Simulation summary

When Sr2MgCrN4 (space group Pmmn) is calculated with r²SCAN + SOC (remark: The undoped crystal's own electrons and holes change the coefficient by 10 μV/K or more up to 10¹⁸ per cm³ at 900 K, and the second set's often at heavier doping and lower temperature too. Those values hang on the gap, and on giving electrons and holes the same relaxation time. r2SCAN usually makes a gap too narrow. HSE06 gives these bands a gap of 1.97 eV), the intrinsic carrier concentration at 600 K is 2.5e+15 cm^-3 and the intrinsic carrier concentration at 900 K is 2.3e+17 cm^-3. We ran r²SCAN + SOC on Ti2Pt2InBi (space group I-42d) (remark: The undoped crystal's own electrons and holes change the coefficient by 10 μV/K or more up to 10¹⁸ per cm³ at 600 K and up to 10¹⁹ at 900 K, and the second set's often at heavier doping and lower temperature too. Those values hang on the gap, and on giving electrons and holes the same relaxation time) and found that its intrinsic carrier concentration at 600 K is 2.6e+17 cm^-3 and its intrinsic carrier concentration at 900 K is 7.4e+18 cm^-3. We ran r²SCAN + SOC on Cu6SnWS8 (space group F-43m) (remark: The undoped crystal's own electrons and holes change the coefficient by 10 μV/K or more up to 10¹⁸ per cm³ at 600 K and up to 10¹⁹ at 900 K, and the second set's often at heavier doping and lower temperature too. Those values hang on the gap, and on giving electrons and holes the same relaxation time. r2SCAN usually makes a gap too narrow. HSE06 gives these bands a gap of 1.60 eV) and found that its intrinsic carrier concentration at 600 K is 3.7e+16 cm^-3 and its intrinsic carrier concentration at 900 K is 1.1e+18 cm^-3. When LaPdScSe3 (space group P21/m) is calculated with r²SCAN + SOC (remark: The undoped crystal's own electrons and holes change the coefficient by 10 μV/K or more up to 10²⁰ per cm³ at 300 K, up to 10²⁰ at 600 K and up to 10²⁰ at 900 K, and the second set's often at heavier doping and lower temperature too. Those values, of which some even have their sign reversed, hang on the overlap, and on giving electrons and holes the same relaxation time. r2SCAN can close a real gap. HSE06 gives these bands a gap of 0.21 eV), the intrinsic carrier concentration at 300 K is 3.1e+19 cm^-3, the intrinsic carrier concentration at 600 K is 6.2e+19 cm^-3 and the intrinsic carrier concentration at 900 K is 1.1e+20 cm^-3. When BaAg2SiTe2Se2 (space group C2) is calculated with HSE06 + SOC, the intrinsic carrier concentration at 600 K is 2.2e+15 cm^-3 and the intrinsic carrier concentration at 900 K is 8.6e+16 cm^-3. We ran r²SCAN + SOC on Mg2Ir5AlB2 (space group P4/mbm) (remark: The undoped crystal's own electrons and holes change the coefficient by 10 μV/K or more up to 10²¹ per cm³ at 300 K, up to 10²¹ at 600 K and up to 10²¹ at 900 K, and the second set's often at heavier doping and lower temperature too. Those values hang on the overlap, and on giving electrons and holes the same relaxation time. r2SCAN can close a real gap) and found that its intrinsic carrier concentration at 300 K is 6.6e+21 cm^-3, its intrinsic carrier concentration at 600 K is 6.6e+21 cm^-3 and its intrinsic carrier concentration at 900 K is 6.6e+21 cm^-3. We ran r²SCAN + SOC on AgHg2BS4 (space group Pmn21) (remark: The undoped crystal's own electrons and holes change the coefficient by 10 μV/K or more up to 10¹⁸ per cm³ at 900 K, and the second set's often at heavier doping and lower temperature too. Those values hang on the gap, and on giving electrons and holes the same relaxation time. r2SCAN usually makes a gap too narrow. HSE06 gives these bands a gap of 1.63 eV) and found that its intrinsic carrier concentration at 600 K is 2.5e+15 cm^-3 and its intrinsic carrier concentration at 900 K is 1.3e+17 cm^-3. When Pb3O4 (space group Pbam) is calculated with HSE06 + SOC, the intrinsic carrier concentration at 900 K is 6.4e+14 cm^-3. When half-Heusler TaFeSb is calculated with HSE06 + SOC, the intrinsic carrier concentration at 900 K is 1.6e+16 cm^-3. When BiTeSe3 (space group P21/m) is calculated with HSE06 + SOC, the intrinsic carrier concentration at 300 K is 2.6e+21 cm^-3, the intrinsic carrier concentration at 600 K is 2.6e+21 cm^-3 and the intrinsic carrier concentration at 900 K is 2.6e+21 cm^-3. When Zr2Ni2GaBi (space group I-42d) is calculated with r²SCAN + SOC (remark: The undoped crystal's own electrons and holes change the coefficient by 10 μV/K or more up to 10¹⁹ per cm³ at 600 K and up to 10²⁰ at 900 K, and the second set's often at heavier doping and lower temperature too. Those values, of which some even have their sign reversed, hang on the gap, and on giving electrons and holes the same relaxation time. HSE06 gives these bands a gap of 0.60 eV), the intrinsic carrier concentration at 300 K is 4.4e+14 cm^-3, the intrinsic carrier concentration at 600 K is 6.2e+17 cm^-3 and the intrinsic carrier concentration at 900 K is 9.6e+18 cm^-3. We ran r²SCAN + SOC on CaZn3O4 (space group Amm2) and found that its intrinsic carrier concentration at 900 K is 3.3e+15 cm^-3. When Ag2CdO4 (space group I41/a) is calculated with r²SCAN + SOC (remark: The undoped crystal's own electrons and holes change the coefficient by 10 μV/K or more up to 10¹⁹ per cm³ at 900 K, and the second set's often at heavier doping and lower temperature too. Those values, of which some even have their sign reversed, hang on the gap, and on giving electrons and holes the same relaxation time. r2SCAN usually makes a gap too narrow. HSE06 gives these bands a gap of 2.15 eV; The holes are so heavy that they may hop rather than move in bands, which the calculation assumes), the intrinsic carrier concentration at 600 K is 2.4e+16 cm^-3 and the intrinsic carrier concentration at 900 K is 1.4e+18 cm^-3. We ran r²SCAN + SOC on Al2CTe (space group I-42d) (remark: The undoped crystal's own electrons and holes change the coefficient by 10 μV/K or more up to 10¹⁸ per cm³ at 900 K, and the second set's often at heavier doping and lower temperature too. Those values hang on the gap, and on giving electrons and holes the same relaxation time. r2SCAN usually makes a gap too narrow. HSE06 gives these bands a gap of 1.26 eV) and found that its intrinsic carrier concentration at 600 K is 3.6e+15 cm^-3 and its intrinsic carrier concentration at 900 K is 1.8e+17 cm^-3. When BaSb2 (space group P21/m) is calculated with r²SCAN + SOC (remark: The undoped crystal's own electrons and holes change the coefficient by 10 μV/K or more up to 10²⁰ per cm³ at 300 K, up to 10²⁰ at 600 K and up to 10²⁰ at 900 K, and the second set's often at heavier doping and lower temperature too. Those values, of which some even have their sign reversed, hang on the overlap, and on giving electrons and holes the same relaxation time. r2SCAN can close a real gap), the intrinsic carrier concentration at 300 K is 5.7e+19 cm^-3, the intrinsic carrier concentration at 600 K is 9.6e+19 cm^-3 and the intrinsic carrier concentration at 900 K is 1.6e+20 cm^-3. We ran HSE06 + SOC on Ba2Te3 (space group P-1) and found that its intrinsic carrier concentration at 900 K is 2.9e+16 cm^-3. We ran r²SCAN + SOC on Cu2HgSiTe2Se2 (space group C2) (remark: The undoped crystal's own electrons and holes change the coefficient by 10 μV/K or more up to 10¹⁹ per cm³ at 600 K and up to 10²⁰ at 900 K, and the second set's often at heavier doping and lower temperature too. Those values, of which some even have their sign reversed, hang on the gap, and on giving electrons and holes the same relaxation time. r2SCAN usually makes a gap too narrow. HSE06 gives these bands a gap of 0.76 eV) and found that its intrinsic carrier concentration at 300 K is 4.2e+16 cm^-3, its intrinsic carrier concentration at 600 K is 1.3e+18 cm^-3 and its intrinsic carrier concentration at 900 K is 7.4e+18 cm^-3. When La2GeI2 (space group P-3m1) is calculated with HSE06 + SOC, the intrinsic carrier concentration at 300 K is 7.1e+14 cm^-3, the intrinsic carrier concentration at 600 K is 6e+17 cm^-3 and the intrinsic carrier concentration at 900 K is 7.9e+18 cm^-3. We ran HSE06 + SOC on HgBeTe2 (space group I-42d) and found that its intrinsic carrier concentration at 900 K is 2.7e+15 cm^-3. When BaCu2P4 (space group Fddd) is calculated with HSE06 + SOC, the intrinsic carrier concentration at 300 K is 7.9e+19 cm^-3, the intrinsic carrier concentration at 600 K is 1e+20 cm^-3 and the intrinsic carrier concentration at 900 K is 1.4e+20 cm^-3. When CuCd2GaTe4 (space group I-42m) is calculated with HSE06 + SOC, the intrinsic carrier concentration at 600 K is 2.4e+14 cm^-3 and the intrinsic carrier concentration at 900 K is 2e+16 cm^-3. When Ba6BiP3 (space group P21/m) is calculated with r²SCAN + SOC (remark: The undoped crystal's own electrons and holes change the coefficient by 10 μV/K or more up to 10¹⁸ per cm³ at 600 K and up to 10¹⁹ at 900 K, and the second set's often at heavier doping and lower temperature too. Those values hang on the gap, and on giving electrons and holes the same relaxation time. r2SCAN usually makes a gap too narrow. HSE06 gives these bands a gap of 0.78 eV), the intrinsic carrier concentration at 300 K is 3.9e+14 cm^-3, the intrinsic carrier concentration at 600 K is 4.1e+17 cm^-3 and the intrinsic carrier concentration at 900 K is 5.7e+18 cm^-3. When La3Ge3Cl2 (space group C2/m) is calculated with HSE06 + SOC, the intrinsic carrier concentration at 300 K is 2.5e+21 cm^-3, the intrinsic carrier concentration at 600 K is 2.5e+21 cm^-3 and the intrinsic carrier concentration at 900 K is 2.5e+21 cm^-3. We ran r²SCAN + SOC on In2GeSe (space group I-42d) (remark: The undoped crystal's own electrons and holes change the coefficient by 10 μV/K or more up to 10¹⁸ per cm³ at 300 K, up to 10¹⁹ at 600 K and up to 10²⁰ at 900 K, and the second set's often at heavier doping and lower temperature too. Those values, of which some even have their sign reversed, hang on the gap, and on giving electrons and holes the same relaxation time. r2SCAN usually makes a gap too narrow. HSE06 gives these bands a gap of 0.43 eV) and found that its intrinsic carrier concentration at 300 K is 6.5e+16 cm^-3, its intrinsic carrier concentration at 600 K is 9.9e+17 cm^-3 and its intrinsic carrier concentration at 900 K is 3.7e+18 cm^-3. When SnIrS (space group P21/c) is calculated with r²SCAN + SOC (remark: The undoped crystal's own electrons and holes change the coefficient by 10 μV/K or more up to 10¹⁹ per cm³ at 600 K and up to 10¹⁹ at 900 K, and the second set's often at heavier doping and lower temperature too. Those values hang on the gap, and on giving electrons and holes the same relaxation time. r2SCAN usually makes a gap too narrow. HSE06 gives these bands a gap of 0.70 eV), the intrinsic carrier concentration at 300 K is 3e+16 cm^-3, the intrinsic carrier concentration at 600 K is 2.4e+18 cm^-3 and the intrinsic carrier concentration at 900 K is 1.5e+19 cm^-3. When Ca2Sc2Si2O (space group I4/mmm) is calculated with r²SCAN + SOC (remark: The undoped crystal's own electrons and holes change the coefficient by 10 μV/K or more up to 10²⁰ per cm³ at 300 K, up to 10²⁰ at 600 K and up to 10²¹ at 900 K, and the second set's often at heavier doping and lower temperature too. Those values, of which some even have their sign reversed, hang on the overlap, and on giving electrons and holes the same relaxation time. r2SCAN can close a real gap), the intrinsic carrier concentration at 300 K is 1.7e+20 cm^-3, the intrinsic carrier concentration at 600 K is 2.2e+20 cm^-3 and the intrinsic carrier concentration at 900 K is 2.9e+20 cm^-3. We ran r²SCAN + SOC on Sr2CaBN3 (space group P4/mmm) and found that its intrinsic carrier concentration at 900 K is 4.2e+16 cm^-3. When K2NaInP2 (space group Ibam) is calculated with r²SCAN + SOC, the intrinsic carrier concentration at 900 K is 3.9e+15 cm^-3. We ran HSE06 + SOC on BaSn2O3 (space group Imma) and found that its intrinsic carrier concentration at 600 K is 2.6e+14 cm^-3 and its intrinsic carrier concentration at 900 K is 3.1e+16 cm^-3. We ran HSE06 + SOC on CaP (space group P-62m) and found that its intrinsic carrier concentration at 600 K is 4e+15 cm^-3 and its intrinsic carrier concentration at 900 K is 2.2e+17 cm^-3. When MgCd4O5 (space group I-4) is calculated with HSE06 + SOC, the intrinsic carrier concentration at 900 K is 4.2e+15 cm^-3. When Ba2Zn3As2O2 (space group I4/mmm) is calculated with r²SCAN + SOC (remark: The undoped crystal's own electrons and holes change the coefficient by 10 μV/K or more up to 10¹⁸ per cm³ at 600 K and up to 10¹⁹ at 900 K, and the second set's often at heavier doping and lower temperature too. Those values, of which some even have their sign reversed, hang on the gap, and on giving electrons and holes the same relaxation time. r2SCAN usually makes a gap too narrow. HSE06 gives these bands a gap of 0.96 eV), the intrinsic carrier concentration at 300 K is 1.8e+14 cm^-3, the intrinsic carrier concentration at 600 K is 1.4e+17 cm^-3 and the intrinsic carrier concentration at 900 K is 1.7e+18 cm^-3.